Computed values

Calculations on Re₂OBr₈ (P1̄, No. 2) with HSE06 yield a largest magnitude of the magnetisation integrated over one Re-centred atomic sphere of 0.70 Bohr magnetons.